Calculated properties

Sc5Co4Pd in P4/mmm, no. 123 by r2SCAN+rVV10 (remark: doubtful: the cells may be in different spin or electronic states, so their differences needn't come from the stated change) -> density of states within about 0.2 eV of the Fermi level 0.481 states/eV per atom